DFT results

Ca₈PtSn₂ in C2/m, monoclinic / DFT (r2SCAN) / plasma frequency 1.86 eV / rms Fermi velocity ⟨v_F²⟩^(1/2) 3.62 ×10⁵ m/s / product of resistivity and mean free path 54.7 ×10⁻¹⁶ Ω m² / plasma frequency along the direction where it is lowest 1.35 eV / maximum plasma frequency 2.12 eV / ρλ along the most favorable axis 40.8 ×10⁻¹⁶ Ω m²
Zr2Nb3W in R-3m / DFT (r2SCAN) / plasma frequency 4.60 eV / rms Fermi velocity ⟨v_F²⟩^(1/2) 3.22 ×10⁵ m/s / product of resistivity and mean free path 8.20 ×10⁻¹⁶ Ω m² / plasma frequency along the direction where it is lowest 4.45 eV / maximum plasma frequency 4.88 eV / ρλ along the most favorable axis 7.70 ×10⁻¹⁶ Ω m²
VNi₄Pt₄ in P1, triclinic / DFT (r2SCAN) / plasma frequency 3.01 eV / rms Fermi velocity ⟨v_F²⟩^(1/2) 2.14 ×10⁵ m/s / product of resistivity and mean free path 13.6 ×10⁻¹⁶ Ω m² / plasma frequency along the direction where it is lowest 2.76 eV / maximum plasma frequency 3.25 eV / ρλ along the most favorable axis 12.1 ×10⁻¹⁶ Ω m²
Mg8Cu2Au in C2/m / DFT (r2SCAN) / plasma frequency 6.40 eV / rms Fermi velocity ⟨v_F²⟩^(1/2) 9.64 ×10⁵ m/s / product of resistivity and mean free path 12.2 ×10⁻¹⁶ Ω m² / plasma frequency along the direction where it is lowest 5.73 eV / maximum plasma frequency 6.77 eV / ρλ along the most favorable axis 11.2 ×10⁻¹⁶ Ω m²
Ag₂Ir₃O₈ in C2/m, monoclinic / DFT (r2SCAN) / plasma frequency 1.02 eV / rms Fermi velocity ⟨v_F²⟩^(1/2) 1.16 ×10⁵ m/s / product of resistivity and mean free path 59.4 ×10⁻¹⁶ Ω m² / plasma frequency along the direction where it is lowest 0.59 eV / maximum plasma frequency 1.21 eV / ρλ along the most favorable axis 44.5 ×10⁻¹⁶ Ω m²
ScHfSi₄ in Amm2, orthorhombic / DFT (r2SCAN) / plasma frequency 4.32 eV / rms Fermi velocity ⟨v_F²⟩^(1/2) 6.87 ×10⁵ m/s / product of resistivity and mean free path 19.2 ×10⁻¹⁶ Ω m² / plasma frequency along the direction where it is lowest 2.91 eV / maximum plasma frequency 5.16 eV / ρλ along the most favorable axis 14.1 ×10⁻¹⁶ Ω m²
La3Ga2Ge3 in I4cm / DFT (r2SCAN) / plasma frequency 2.00 eV / rms Fermi velocity ⟨v_F²⟩^(1/2) 2.69 ×10⁵ m/s / product of resistivity and mean free path 36.5 ×10⁻¹⁶ Ω m² / plasma frequency along the direction where it is lowest 1.83 eV / maximum plasma frequency 2.30 eV / ρλ along the most favorable axis 28.8 ×10⁻¹⁶ Ω m²
Th₆C₃N₂H in C2/m, monoclinic / DFT (r2SCAN) / plasma frequency 3.62 eV / rms Fermi velocity ⟨v_F²⟩^(1/2) 4.72 ×10⁵ m/s / product of resistivity and mean free path 18.7 ×10⁻¹⁶ Ω m² / plasma frequency along the direction where it is lowest 3.35 eV / maximum plasma frequency 3.88 eV / ρλ along the most favorable axis 17.2 ×10⁻¹⁶ Ω m²
Ca₄Zn₃Ga in R3̄m, rhombohedral / DFT (r2SCAN) / plasma frequency 5.61 eV / rms Fermi velocity ⟨v_F²⟩^(1/2) 6.93 ×10⁵ m/s / product of resistivity and mean free path 11.4 ×10⁻¹⁶ Ω m² / plasma frequency along the direction where it is lowest 5.60 eV / maximum plasma frequency 5.61 eV / ρλ along the most favorable axis 11.4 ×10⁻¹⁶ Ω m²
Sc₄IrPd₂Sn in R3̄m, rhombohedral / DFT (r2SCAN) / plasma frequency 3.99 eV / rms Fermi velocity ⟨v_F²⟩^(1/2) 4.74 ×10⁵ m/s / product of resistivity and mean free path 15.4 ×10⁻¹⁶ Ω m² / plasma frequency along the direction where it is lowest 3.26 eV / maximum plasma frequency 4.31 eV / ρλ along the most favorable axis 13.2 ×10⁻¹⁶ Ω m²
ZrCo₂Sn₂ in Pmmn, orthorhombic / DFT (r2SCAN) / plasma frequency 2.89 eV / rms Fermi velocity ⟨v_F²⟩^(1/2) 4.22 ×10⁵ m/s / product of resistivity and mean free path 27.2 ×10⁻¹⁶ Ω m² / plasma frequency along the direction where it is lowest 0.72 eV / maximum plasma frequency 3.73 eV / ρλ along the most favorable axis 16.0 ×10⁻¹⁶ Ω m²
La₂Ir₄Ga₃Al in P4̄m2, tetragonal / DFT (r2SCAN) / plasma frequency 3.78 eV / rms Fermi velocity ⟨v_F²⟩^(1/2) 5.14 ×10⁵ m/s / product of resistivity and mean free path 18.3 ×10⁻¹⁶ Ω m² / plasma frequency along the direction where it is lowest 3.25 eV / maximum plasma frequency 4.02 eV / ρλ along the most favorable axis 16.2 ×10⁻¹⁶ Ω m²